gaseous NFBr2, name: dibromofluoroamine
functional: CCSD(T)//ωB97X-D3(BJ)
remark: not checked against measurements
adiabatic ionization energy: 9.90 eV
vertical electron affinity: 1.05 eV
adiabatic electron affinity (the anion is much stretched): 2.33 eV
anion vertical detachment energy (the anion is much stretched): 3.35 eV

gaseous C4H3N2 (SMILES [c]1cncnc1)
functional: ωB97M-V//ωB97X-D3(BJ)
remark: not checked against measurements
adiabatic ionization energy: 8.87 eV

gaseous AlFBr, name: bromofluoroaluminium
functional: PBE0-D3(BJ)//ωB97X-D3(BJ)
adiabatic ionization energy: 8.15 eV

gaseous IrH3, name: iridium trihydride
functional: r²SCAN-D4//ωB97X-D3(BJ)
remark: not checked against measurements
adiabatic ionization energy: 8.90 eV
vertical electron affinity: 0.47 eV
adiabatic electron affinity: 0.84 eV
anion vertical detachment energy: 2.19 eV